First-principles data

CF₂ on a Si₀.₅Ge₀.₅(100) slab with Si-bound OH and Ge-bound H on each dimer, on alternating sides of the row, coverage 0.82 per nm², intact
functional: RPBE-D3//r2SCAN+rVV10
remark: not checked against measurements; one random arrangement of the alloy; at best metastable, as a reacted form is lower in r2SCAN+rVV10
E_slab+ads − E_slab − E_ads,free: -0.51 eV